* TiSSe [P3m1], using the HfSSe cell parameters: rev-vdW-DF2 Voigt–Reuss–Hill shear modulus 16.57 GPa, VRH Young's modulus 36.69 GPa, elastic modulus C11 79.21 GPa, elastic modulus C12 9.99 GPa, elastic modulus C13 -0.50 GPa
* RhCo₂Ni [Pmm2]: PET-OMat-S (machine-learned potential) Voigt–Reuss–Hill shear modulus 95.47 GPa, VRH Young's modulus 237.4 GPa, VRH Poisson's ratio 0.243, longitudinal sound speed in the polycrystalline material 5.351 km/s, speed of sound (shear waves, polycrystal) 3.116 km/s, Debye characteristic temperature from elastic data 452.1 K